DFT results

Sr2NiAuN (space group P4/mmm) by r2SCAN → N(EF) 0.46 per eV per atom